DFT results

TlYI4 (P4/mmm) / r2SCAN / calculated least direct gap: 1.33 eV
LaCrO3 (Pnma), transition: Néel / r²SCAN+U fit to orders, Monte Carlo / Néel temperature by the fit to orders: 171 K [measured: Néel temperature = 290 K (perovskite)]
half-Heusler YPdBi / r²SCAN+rVV10 / formation energy: -1.05 eV/atom
AcCoO3 (Pm-3m) / r2SCAN / magnetic moment: 0.40 μB/atom
WO2I2 (Pnma) / r²SCAN+rVV10 / formation energy: -1.35 eV/atom
SrTiF6 (R-3) / HSE06 / calculated band gap: 7.23 eV
NbV3O6 (P21) / r²SCAN+U / magnetic moment: 0.00 μB/atom
Cs2PtAu2(CN)6 (C2/m) / r2SCAN / calculated least direct gap: 3.53 eV / calculated band gap with spin-orbit coupling: 3.41 eV